rev-vdW-DF2//r²SCAN+rVV10 gives the reaction Al* + F* + H(Me2amd)(g) → Al(Me2amd)* + HF(g) (Me2amd = N,N'-dimethylacetamidinate) at a top Al atom (originally bonded to 2 O and 2 F) on amorphous Al2O3 with 7.2 F/nm² (1.11 nm² cell) (remark: not checked against measurements; one patch of a glass that a learned potential made; the surface is metastable, as it has a lower form) an energy change on ligand uptake of -0.28 eV.
r²SCAN+rVV10 predicts that the reaction Hf(py)* + pyridine(g) → Hf(py)2* (py = pyridine) at a top Hf atom (originally bonded to 5 F and 1 O) on amorphous HfO2 with 6.7 F/nm² (1.19 nm² cell) (remark: not checked against measurements; a state may be metastable; one patch of a glass that a learned potential made; the surface is metastable, as it has a lower form) has an energy change on ligand uptake of -1.15 eV.